DFT results

Formula & Symmetry & System & Functional & Electrical resistivity at 300 K [uOhm cm] \\
\hline
YZnCuSi2 & I-4m2 & - & DFT (r2SCAN) & 26.5 \\
tetragonal SrMgAl & No. 129 & - & DFT (r2SCAN) & 20.9 \\
Ta4Mo5 & P-3m1 & - & DFT (PBEsol) & 4.7 \\
tetragonal ZrNb2Mo3 & No. 123 & in the TiNb2Mo3 lattice & DFT (r2SCAN) & 8.7 \\
hexagonal NbRuGe & No. 187 & - & DFT (r2SCAN) & 29.4 \\
cubic Zr6CdGa & No. 200 & - & DFT (r2SCAN) & 29.7 \\
TiZn5Sb & P4/mmm & - & DFT (PBEsol) & 25.3 \\
Ta3MoAl2C2 & P3m1 & - & DFT (PBEsol) & 18.0 \\
orthorhombic HfRuNiZn & No. 47 & - & DFT (r2SCAN) & 13.2 \\
hexagonal Y3Al4Ge2 & No. 189 & - & DFT (PBEsol) & 85.0 \\
monoclinic Ti2MoGa2 & No. 12 & - & DFT (r2SCAN) & 59.3 \\
tetragonal BaAl2PtSi & No. 107 & in the BaMg2PtSi lattice & DFT (PBEsol) & 32.1 \\
tetragonal Mg3RhCu2 & No. 123 & - & DFT (PBEsol) & 7.0 \\
monoclinic PtCuZn4 & No. 12 & - & DFT (PBEsol) & 9.1 \\
hexagonal WNi3 & No. 194 & in the WIr3 lattice & DFT (r2SCAN) & 75.5 \\
orthorhombic TiMoN & No. 31 & - & DFT (PBEsol) & 24.8 \\
tetragonal IrNi & No. 123 & - & DFT (PBEsol) & 7.7 \\
rhombohedral TaV5C3 & No. 146 & - & DFT (r2SCAN) & 26.0 \\
Mo2RuNi & I4/mmm & - & DFT (PBEsol) & 9.4 \\
Y2PtCu & Amm2 & - & DFT (PBEsol) & 19.5 \\
ScZrSnN & P-3m1 & on the lattice of ScTiSnN & DFT (r2SCAN) & 16.4 \\
orthorhombic Zr3TaNi2 & No. 42 & - & DFT (PBEsol) & 47.1 \\